Simulation summary

Crystal	Symmetry	Functional	Remark	ΔHf [eV atom⁻¹]	observed
TaNbAs2Se2	C2/c	r²SCAN+SOC	-	-0.7	-
Sc7Co2S2	Imm2	PBEsol	-	-0.9	-
Cs2KNaAu2As2	Pm	HSE06	-	-0.5	-
potassium lanthanum sulfide	R-3m	PBEsol	-	-1.9	-
AsPN2F4	Cm	PET-MAD-S 1.6+D3(BJ) (machine-learned potential)	-	-1.5	-
Hf3MnN	Cmcm	r2SCAN	-	-0.8	-
Sc8AlInSe2S4	C2/m	vdW-DF3-opt2	doubtful: it includes the strain energy of another functional's geometry	-1.5	-
Pt2SeS3	P-3m1	r²SCAN+D3(BJ)	-	-0.5	-
Ba3Fe2PbO9	P-3m1	PBEsol	-	-1.9	-
MgGa2GeN4	I-42m	PBEsol	-	-0.6	-
Sc4HfTiNb2Ge4	I-42m	PBEsol	-	-0.7	-
Ag3SbO4	P4122	r2SCAN	doubtful: two programs disagree under PBEsol	-0.8	-
Y3Si4	Cmcm	LDA	doubtful: it includes the strain energy of another functional's geometry	-0.8	-
silicon telluride	P-31m	PET-OMat-S (machine-learned potential)	doubtful: it includes the strain energy of another functional's geometry	0.0	Si2Te3 (P-31c): formation enthalpy = -18.3 kcal/mol (mass spectrometry of vapour)
Au7Cd3	C2/m	PET-MAD-S 1.6 (machine-learned potential)	-	-0.1	-
NiGe4	P4/nbm	HSE06	doubtful: it includes the strain energy of another functional's geometry	0.1	-
HfZr5Ru4	P4/mmm	HSE06	doubtful: it includes the strain energy of another functional's geometry	-0.7	-
RuCo2Ni2RhAl6	Pmm2	r2SCAN	-	-0.7	-
RhNiSi2	P4mm	PET-OMat-S (machine-learned potential)	-	-0.6	-
Ba5Ca	Amm2	LDA	doubtful: it relaxed to a cell whose proportions differ from the given one's by over 8%	0.1	-
BaCaGe	Pnma	PBEsol	-	-0.6	-
BaGa3Al	I4mm	r²SCAN+SOC	-	-0.5	-
Ba4Ir2O9	P-3m1	MACE-MPA-0 (machine-learned potential)	-	-2.0	-
V5Mo3	P4/mmm	r2SCAN	-	-0.1	-